First-principles data

cubic quadruple perovskite CdMn<sub>7</sub>O<sub>12</sub> was studied in r2SCAN meta-GGA, where its E<sub>form</sub> equals -1.98 eV atom⁻¹.